Task: estimate the r²SCAN result for the Ir_Ga defect in GaN (in the q = +2 charge state).
Answer: on-site force constant of Ir along the softest direction 19.4 eV/Å², middle eigenvalue of the on-site force-constant matrix of Ir 23.2 eV/Å² and on-site force constant of Ir along the stiffest direction 23.2 eV/Å²

Task: estimate the GGA-PBEsol result for the Ir_Si defect in Si (in the q = +1 charge state) (remark: from a small supercell, whose images affect the defect strongly).
Answer: diagonal element of the isotropic on-site force-constant matrix of Ir 18.1 eV/Å²

Q: What does HSE give for Ir on C's site in 3C-SiC in F-43m (charge +1) (remark: from a small supercell, whose images affect the defect strongly)?
A: The diagonal element of the isotropic on-site force-constant matrix of Ir is 29.2 eV/Å².

Q: What does r²SCAN give for the Ir_C defect in C in Fd-3m, #227 (in the q = +1 charge state)?
A: The diagonal element of the isotropic on-site force-constant matrix of Ir is 55.7 eV/Å².

Task: estimate the r²SCAN result for the Ir_Al defect in alpha-Al2O3 (uncharged).
Answer: on-site force constant of Ir along the softest direction 43.3 eV/Å², middle eigenvalue of the on-site force-constant matrix of Ir 47.1 eV/Å² and on-site force constant of Ir along the stiffest direction 47.1 eV/Å²